A neutral Se antisite on the Te site (SeTe) (site 1 of 3) in NbSeTe [No. 8] (27-atom cell, from the pure elements) was studied in PET-MAD-S 1.6 (machine-learned potential) (remark: doubtful: it includes the strain energy of another functional's geometry), where its formation energy equals -0.92 eV.